First-principles data

With MACE-MPA-0+D3(BJ) (machine-learned potential), we obtain for Al4SbP3 in P-43m (+2% uniaxial strain along [001], other dimensions held) an E(ε) − E(0) of 3.373 meV atom⁻¹ and a uniaxial stress (tension positive) of 2.459 GPa.

Calculations on GeSi4C4Sn in Imm2, No. 44 ((001)-plane biaxial strain: +3%, cell clamped out of plane) with PET-OMat-S (machine-learned potential) yield an E(ε) − E(0) of 22.60 meV atom⁻¹ and a ⟨σ∥⟩ (tension positive) of 8.637 GPa.

Calculations on Pd (ε_[111] = +0.5%, uniaxial) with MEAM (force field) yield an E(ε) − E(0) of 0.217 meV atom⁻¹ and a uniaxial stress (tension positive) of 0.945 GPa.

Calculations on ScAlN2 in P4/mmm, No. 123 (+2% equibiaxial strain in (110)) with PBE yield an E(ε) − E(0) of 9.791 meV atom⁻¹ and a ⟨σ∥⟩ (tension positive) of 7.499 GPa.

With PET-MAD-S 1.6 (machine-learned potential), we obtain for TaSnS2 in P63/mmc (-1% biaxial strain in the (0001) plane) an E(ε) − E(0) of 2.433 meV atom⁻¹ and a ⟨σ∥⟩ (tension positive) of -1.899 GPa.

Calculations on FePdNi in Imm2, No. 44 (under uniaxial strain of -3% in the [010] direction, other dimensions fixed) with EAM (force field) yield an E(ε) − E(0) of 6.234 meV atom⁻¹ and a uniaxial stress (tension positive) of -5.277 GPa.

Calculations on GeSi2O6 in C222 (+0.5% uniaxial strain along [001]) with r²SCAN yield an E(ε) − E(0) of 0.074 meV atom⁻¹ and a uniaxial stress (tension positive) of 0.432 GPa.

Calculations on SnSiO4 in Cmmm, No. 65 (+1% equibiaxial strain in (001)) with rigid-ion Morse (force field) yield an E(ε) − E(0) of 3.028 meV atom⁻¹ and a ⟨σ∥⟩ (tension positive) of 4.722 GPa.

With PBEsol, we obtain for SiO2 in Cc (-3.6% uniaxial strain along [010]) an E(ε) − E(0) of 3.337 meV atom⁻¹ and a uniaxial stress (tension positive) of -1.655 GPa.

With PBEsol, we obtain for MgZnO2 in Cm, No. 8 (-0.75% equibiaxial strain in (001)) an E(ε) − E(0) of 0.834 meV atom⁻¹ and a ⟨σ∥⟩ (tension positive) of -1.359 GPa.

With PET-OMAD-S (machine-learned potential), we obtain for Al3PAs2 in P3m1, No. 156 (-2.4% equibiaxial strain in (0001)) an E(ε) − E(0) of 13.03 meV atom⁻¹ and a ⟨σ∥⟩ (tension positive) of -4.084 GPa.

Calculations on HfGeSi4N8 in Pm, No. 6 (-1.2% equibiaxial strain in (001)) with SevenNet-l3i5 (machine-learned potential) yield an E(ε) − E(0) of 3.360 meV atom⁻¹ and a ⟨σ∥⟩ (tension positive) of -3.758 GPa.

With PBEsol, we obtain for In3Al5N8 in P3m1, No. 156 (under uniaxial strain of +4.5% in the [0001] direction, other dimensions fixed) an E(ε) − E(0) of 24.52 meV atom⁻¹ and a uniaxial stress (tension positive) of 14.13 GPa.

With MACE-MPA-0 (machine-learned potential), we obtain for Nb4VN5 in I4/mmm, No. 139 (+1% equibiaxial strain in (100)) an E(ε) − E(0) of 2.033 meV atom⁻¹ and a ⟨σ∥⟩ (tension positive) of 3.070 GPa.

Calculations on Al3As2Sb in P3m1 (+1% biaxial strain in the (0001) plane) with PBEsol yield an E(ε) − E(0) of 2.092 meV atom⁻¹ and a ⟨σ∥⟩ (tension positive) of 1.362 GPa.

Calculations on Mg5Cd2O7 in C2/m, No. 12 (-3% equibiaxial strain in (001)) with PBEsol (remark: doubtful) yield an E(ε) − E(0) of 18.78 meV atom⁻¹.